formula; space group; case; functional; remark; result
Pt₄Ni₆LiAu; I4/mmm, #139; on the lattice of Pt4Pd6LiAu; r2SCAN; doubtful: the result may have an error that comes from the set-up or the analysis; lowest optical phonon at the zone centre (negative if imaginary) -332.2 cm⁻¹
La₂LuAlS₆; R3, #146; -; HSE06; -; volume 23.3 Å³/atom
HgI₂Cl; P1, #1; -; r2SCAN+D3(BJ); -; calculated band gap 2.07 eV
La₂NiZnC; P4/mmm, #123; -; optB86b-vdW; -; calculated band gap 0.00 eV
Zn₃S₂Te; I4̄m2, #119; -; HSE06; -; calculated band gap 2.19 eV
La₂AlTe; P4/mmm, #123; -; r2SCAN+rVV10; -; formation energy -0.99 eV/atom
TiCrSi3C5; P3m1; -; PBEsol; -; lowest optical phonon at the zone centre (negative if imaginary) 80.93 cm⁻¹
CaMnF₆; R3̄m, #166; on the lattice of SrMnF6; r2SCAN; -; lowest optical phonon at the zone centre (negative if imaginary) -89.74 cm⁻¹
Mg3Mn2HgS6; P3m1; -; MACE-MPA-0 (machine-learned potential); not the ground state; volume 23.6 Å³/atom
LaPd₂In; R3̄m, #166; -; PET-OMAD-S (machine-learned potential); -; formation energy -0.75 eV/atom
Y₃AsS₂; P3̄m1, #164; on the lattice of Sc3AsS2; rev-vdW-DF2; -; density of states within about 0.2 eV of the Fermi level 0.307 states/eV per atom
InBi; P4/nmm; -; HSE06; -; calculated band gap 0.00 eV
Y3AgZn2; P-3m1; -; PET-OMAD-S (machine-learned potential); -; bulk modulus 63 GPa
Au₂ZnGeTe₄; I4̄, #82; -; PET-OMat-S (machine-learned potential); -; "elastic constant C44 24.10 GPa; Poisson's ratio (Hill average) 0.325; longitudinal speed of sound in a polycrystal 3.118 km/s; transverse speed of sound in a polycrystal 1.587 km/s; elastic Debye temperature 168.6 K"
SnGe₄Se₆; C2/m, #12; -; PBEsol; -; "density of states within about 0.4 eV of the Fermi level 0.351 states/eV per atom; shear modulus (Hill average) 25.81 GPa; Young's modulus (Hill average) 64.87 GPa; highest zone-centre vibration of the computed cell 198.7 cm⁻¹; energy of mixing from Sn5Se6 and Ge5Se6 in the C2/m structure -3.304 meV/atom; Poisson's ratio (Hill average) 0.257"
HfZrO; P3m1, #156; -; PBEsol; -; "elastic constant C13 121.9 GPa; elastic constant C33 310.1 GPa; elastic constant C44 105.1 GPa; Drude plasma energy (mean over directions) 4.114 eV; Drude plasma energy (in the basal plane) 3.328 eV; Drude plasma energy (along c) 5.351 eV"
LiPdIn2; Fm-3m; -; PBEsol; -; "density 8.245 g/cm³; mean distance to the nearest neighbour 2.820 Å; lattice constant a 6.513 Å; mean distance from the Pd site to its 8 nearest neighbours 2.820 Å"
GaIn₃As₄; P2/m, #10; at 3 GPa; r2SCAN-L; -; density of states within about 0.2 eV of the Fermi level 0.367 states/eV per atom
YSc2InN4; Cmmm; +1% biaxial strain in the (001) plane; PET-OMAD-S (machine-learned potential); -; "energy relative to the unstrained cell 2.910 meV/atom; mean in-plane stress, positive in tension 3.724 GPa"
MnSbO₂I; P2₁/m, #11; -; PBEsol; not the ground state; "density 5.460 g/cm³; mean distance to the nearest neighbour 2.199 Å; lattice constant a 6.937 Å; lattice constant b 4.074 Å; lattice constant c 7.222 Å; β of the conventional cell 90.23 °"
Ga₃PAsSb; C222, #21; -; PET-OMat-S (machine-learned potential); -; "shear modulus (Hill average) 37.06 GPa; Young's modulus (Hill average) 91.45 GPa; Poisson's ratio (Hill average) 0.234; Vickers hardness (empirical estimate) 5.597 GPa; longitudinal speed of sound in a polycrystal 4.672 km/s; transverse speed of sound in a polycrystal 2.754 km/s"
Cs₅CuO₂Te; P4/mmm, #123; at 0.5 GPa; r2SCAN; -; lowest optical phonon at the zone centre (negative if imaginary) 34.95 cm⁻¹
Bi₂CrInO₆; R3, #146; -; B3PW91; -; net magnetic moment 0.30 μB/atom
TiMo₃S₄Te₄; P3m1, #156; +0.5% uniaxial strain along [11-20]; HSE06+D3(BJ); -; volume 20.0 Å³/atom